Formula; Symmetry; System; Functional; Remark; Result; expt.
trigonal HfZr₂SiC₄; P3m1, #156; biaxially strained by -0.75% in the (11-20) plane; SevenNet-l3i5+D3(BJ) (machine-learned potential); -; cell volume per atom 14.7 Å³/atom; -
tetragonal Ti₄RuPd; P4/mmm, #123; biaxially strained by -2% in the (001) plane; PET-MAD-S 1.6 (machine-learned potential); -; cell volume per atom 15.5 Å³/atom; -
Ga2Ge2O7; Fd-3m; -; DFT (LDA); -; cell volume per atom 9.3 Å³/atom; -
tetragonal MnGaSn; I4mm, #107; -; DFT (LDA); not the ground state; total magnetic moment per atom 0.00 μB per atom; -
tetragonal TaNi₂Al₃; P4/mmm, #123; -; DFT (r2SCAN); -; ρ(300 K) 13.5 μΩ·cm; -
tetragonal IrIn₆; P4/mmm, #123; biaxially strained by -1% in the (001) plane; DFT (PBEsol); without LO-TO splitting; highest phonon wavenumber at q = 0 (without LO–TO splitting) 163 1/cm; -
orthorhombic Rh₂PtCu₂Al₃; Cmm2, #35; -; PET-MAD-S 1.6 (machine-learned potential); -; formation energy -0.59 eV/atom; -
orthorhombic Mo₃B₄; Immm, #71; -; DFT (r2SCAN); -; density of states within about 0.2 eV of the Fermi energy 0.418 states/eV per atom; -
Cu3Sn; I4/mmm; -; DFT (PBEsol); -; ρ(300 K) 5.6 μΩ·cm; Cu3Sn (phase not stated): resistivity = 8.93 μΩ cm (298 K)
Al4NP2As; P-4m2; -; DFT (PBEsol); -; softest optical mode frequency at q = 0 (negative if unstable) 82.08 1/cm; -
monoclinic Cu₄Zr₂Se₃S₃; Cm, #8; -; r2SCAN+D3(BJ); -; CBM effective mass 0.66 m_0; -
tetragonal TaZnGe₂; P4/nmm, #129; -; PET-OMat-S (machine-learned potential); -; formation energy -0.04 eV/atom; -
rhombohedral CdMg₂S₂Se; R3m, #160; under 2 GPa pressure; HISS; without LO-TO splitting; highest phonon wavenumber at q = 0 (without LO–TO splitting) 364 1/cm; -
rhombohedral Al₄BAs₅; R3m, #160; -; TM; doubtful: it includes the strain energy of another functional's geometry; formation energy -0.19 eV/atom; -
tetragonal Ti₂WSi₂; P4/mbm, #127; -; hybrid DFT (HSE06); -; density of states within about 0.2 eV of the Fermi energy 0.281 states/eV per atom; -
trigonal Zn₂Al; P-3m1, #164; -; r2SCAN-L; -; formation energy 0.02 eV/atom; -